Calculations on Ga replacing As near the interface between pseudomorphic Al0.25Ga0.75As and the GaAs(001) substrate (depth 0.9 Å in GaAs from interface 1, 4 Ga nearest neighbours) with DFT-r2SCAN (remark: one site in one model; shallow levels aren't counted) yield a stable charge state at the VBM of GaAs of 0.00 e and a stable defect charge state at E_F = E_C of GaAs of -2 e.